Computed values

formula  space group  system  theory  E_surf [J/m²]
cementite (Fe3C)  Pnma  (111) surface  DFT-r2SCAN  2.25